First-principles data

HISS predicts that a defect pair of a vacant oxygen site and carbon replacing aluminum in α-Al2O3 (R-3c, rhombohedral) (net spin 0 μB at charge +3 and 1 μB at charge +2, in a metastable form at charge +3) (remark: one charge is never the lowest (negative U); this method missed its lab check) has a (3+/2+) triple donor level above the valence band of 3.91 eV and a (3+/2+) triple donor level below the conduction band of 5.54 eV.
r2SCAN meta-GGA predicts that a defect pair of a hydrogen interstitial defect and a vacant gallium site in monoclinic Ga2O3 (on the Ga site with 4 O neighbours at a mean 1.84 Å, net spin 1 μB at charge -1 and 0 μB at charge -2, in a metastable form at charge -1) (remark: this method missed its lab check) has a (−/2−) double acceptor level above the valence band of 0.77 eV and a (−/2−) double acceptor level below the conduction band of 2.25 eV.
r2SCAN with HSE06 band edges gives ruthenium replacing lanthanum in rhombohedral LaAlO3 (remark: less sure for a partly filled d or f shell; r2SCAN misplaces the host's 4f levels; the host's gap may be too narrow) a (3+/+) transition level above the valence band of 1.07 eV, a (3+/+) transition level below the conduction band of 4.25 eV, a (+/0) donor level above the valence band of 1.95 eV, a (+/0) donor level below the conduction band of 3.37 eV, a (0/−) acceptor level above the valence band of 2.76 eV and a (0/−) acceptor level below the conduction band of 2.56 eV.
HSE06 hybrid DFT gives gold replacing hafnium in HfZrO4 (P2_1, monoclinic) (an ordered alloy) (remark: spin-orbit coupling matters here, and is left out; less sure for a partly filled d or f shell; the host's gap may be too narrow) a (−/2−) double acceptor level above the valence band of 2.98 eV, a (−/2−) double acceptor level below the conduction band of 2.76 eV, a (2−/3−) triple acceptor level above the valence band of 3.35 eV and a (2−/3−) triple acceptor level below the conduction band of 2.38 eV.